First-principles data

Task: estimate the PBE+D3(BJ) result for tetragonal Cs2KTeH (space group P4/mmm) (remark: doubtful: the cell and its end members may not have kept one structure).
Answer: ΔE_mix vs. Pm-3m K3TeH and Pm-3m Cs3TeH 35.38 meV per atom